crednerite CuMnO$_{2}$, temperature: 300 by DFT-HSE06 → fractional four-phonon scattering rate Γ$_{4}$/Γ$_{tot}$ of heat-carrying phonons at 300 K from the HSE06 Boltzmann transport equation (BTE) 12.9 %, phonon mean free path at 50% cumulative lattice thermal conductivity at 300 K (BTE, HSE06) 89.3 nm
orthorhombic Ni$_{5}$Zn$_{2}$Sn [#65] by DFT-r2SCAN → crystallographic density D$_{x}$ 9.23 g/cm3, formation energy with respect to competing phases 57 meV per atom, E$_{coh}$ 3.82 eV per atom, total DOS at the Fermi energy 0.28 per eV per atom
weberite-type calcium pyroantimonate by DFT-r2SCAN → theoretical direct gap E$_{g}$^dir 2.99 eV
monoclinic Mg$_{2}$CdTe$_{3}$ [#9] by G0W0@r2SCAN (with r2SCAN's spin-orbit coupling added) → theoretical minimum direct band gap (G0W0+SOC) 3.03 eV, theoretical energy of the minimum direct gap above E$_{g}$ in G₀W₀ with SO coupling 0.00 eV
tetragonal NdBiO$_{2}$Cl$_{2}$ [#99] by DFT-HSE06 (remark: 4f moments left out) → net magnetization 0.00 μB/atom
monoclinic Bi$_{2}$MnSe$_{4}$ (manganese bismuth selenide) [#12] by r2SCAN+rVV10 → crystallographic density D$_{x}$ 7.09 g/cm3, formation energy with respect to competing phases 1 meV per atom, E$_{coh}$ 3.34 eV per atom
rhombohedral ThUC$_{2}$ [#166] by DFT-r2SCAN → cell volume per atom 16.9 Å^3/atom
cubic LiSn [#227], (310) surface plane by r2SCAN+rVV10 (remark: perhaps lowered by a distortion) → surface formation energy 0.25 J/m2
tetragonal Mg$_{4}$In$_{2}$N [#141] by DFT-HSE06 → theoretical energy gap 0.00 eV
tetragonal BaZrN$_{2}$ [#129], (001) surface plane by r2SCAN+rVV10 → ionization potential 2.31 eV
trigonal Pd$_{25}$Ge$_{9}$ [#147], (11$\bar{2}$0) surface plane by r2SCAN+rVV10 → surface formation energy 1.77 J/m2
Sc2Ru5B4 [Pbam] by DFT-r2SCAN → modulus of rigidity (G) 143 GPa, E 362 GPa
Ruddlesden–Popper Sr$_{3}$Ti$_{2}$O$_{7}$ [#139] by r2SCAN, of the electrons alone, at long wavelengths → refractive index (RI) 2.214, birefringence Δn 0.044
orthorhombic magnesium germanium nitride, temperature: 300, mass of: Mg, mass: 72.6 by Boltzmann equation in r2SCAN, with Mg's mass set to 72.6 → directionally averaged κ$_{L}$ at 300 K from the r2SCAN phonon BTE with one element's mass altered 51.58 W/(m·K), lattice thermal conductivity along the most conductive direction at 300 K (BTE, r2SCAN, atomic mass of one element changed) 53.15 W/(m·K), r2SCAN BTE phonon thermal conductivity κ$_{ph}$ in the direction of poorest heat conduction at 300 K, with one element assigned a different mass 50.02 W/(m·K), lattice thermal conductivity anisotropy κ$_{max}$/κ$_{min}$ at 300 K with one element's mass changed (BTE, r2SCAN) 1.06, direction-averaged κ$_{L}$ at 300 K without isotope scattering (r2SCAN phonon BTE, modified atomic mass for one element) 57.51 W/(m·K), mean phonon Γ/ω at 300 K (r2SCAN BTE, atomic mass of one species altered) 0.54 %
SrAlSiN3 [P21] by AMSET without the carriers' screening of phonons (r2SCAN's bands fitted to HSE06's, with spin-orbit coupling) → ratio of POP to total scattering rate for holes in the pristine crystal at T = 600 K 97 %, AMSET p-type PF_best/PF_worst at 600 K and the optimal doping for the best axis 3.5, peak thermoelectric power factor (PF) for holes along the most favorable axis calculated with AMSET at 600 K 5.5 μW/(cm K²), AMSET-predicted p-type electrical conductivity at a carrier density of 10¹⁹ cm⁻³ and T = 600 K 8 S/cm, hole mobility at p = 10¹⁹ cm⁻³ and 600 K (AMSET) 5 cm² V⁻¹ s⁻¹
monoclinic Ba$_{2}$SiTe$_{4}$ [#11] by DFT-r2SCAN → crystallographic density D$_{x}$ 5.05 g/cm3, formation energy with respect to competing phases -4 meV per atom, E$_{coh}$ 3.83 eV per atom; vs observed: density 5.22 g/cm³ (monoclinic)